Computed values

Q: What does rev-vdW-DF2//r²SCAN+rVV10 give for the etch step (*Si)SiH2(OH) → *Si(OH) + SiH2(g) (SiH2 leaving) on Si(111):H with one H per top Si (lateral cell area of 1.15 nm²) (remark: r2SCAN+rVV10 missed its lab check on desorption; a structure isn't fully relaxed)?
A: The reaction energy (to the separated products) is 2.84 eV.

Task: estimate the rev-vdW-DF2 result for the step in which adsorbed CH3CCHC(CH2)O and adsorbed O react to give adsorbed CH2CCHC(CH2)O and adsorbed OH on Mo(110) (remark: not checked against measurements).
Answer: reaction energy (each species adsorbed separately) 0.94 eV

Task: estimate the RPBE//rev-vdW-DF2 result for the reaction Al(C2H5)(Cp)* → Al(C2H5)* + (Cp)* on Al-terminated γ-TiAl(110) (remark: this method puts whole depositions too far uphill).
Answer: reaction energy (each species adsorbed separately) -0.42 eV

Q: What does rev-vdW-DF2 give for the reaction Al(CH3CH(CH2)CH3)(hfac)* → Al(hfac)* + CH3CH(CH2)CH3* on Al-terminated θ-CuAl2(001) (hfac: hexafluoroacetylacetonate) (remark: this method puts whole depositions too far uphill)?
A: The reaction energy (each species adsorbed separately) is 0.94 eV.

Q: What does rev-vdW-DF2 give for the step in which adsorbed CH3C(CH)C(CH3)CHO and adsorbed O react to give adsorbed CH3C(C)C(CH3)CHO and adsorbed OH on Ru(10-15) (remark: not checked against measurements)?
A: The reaction energy (each species adsorbed separately) is -0.27 eV.

Task: estimate the optB88-vdW//rev-vdW-DF2 result for the reaction Al(N(CH3)2)(Cp)* → Al(Cp)* + N(CH3)2* on Al-terminated Al3Ta(110) (remark: this method puts whole depositions too far uphill).
Answer: reaction energy (each species adsorbed separately) 0.42 eV

Q: What does optB88-vdW//rev-vdW-DF2 give for the reaction NbF2* + H* → NbF* + HF* on Si-terminated NbSi2(10-12) (remark: this method puts whole depositions too far uphill; the surface itself rearranges)?
A: The reaction energy (each species adsorbed separately) is 1.24 eV.

Task: estimate the r²SCAN+rVV10 result for the reaction Al-O + H2O → Al-OH + H-O of one molecule with one Al-O bond in amorphous-phase Al2SiO5 (for one 1.92 Å Al–O bond chosen for its low-energy transition state, attacked Al coordinated by 5 O, leaving O by 3 Al, Al–O–Al angles 124° and 127° to that bond) (remark: this method missed its lab check on reaction energies; a learned potential made the glass; other bonds change too; the search is unsure in glasses with a metal).
Answer: reaction energy (from the free gas and the empty glass, negative if favourable) -1.44 eV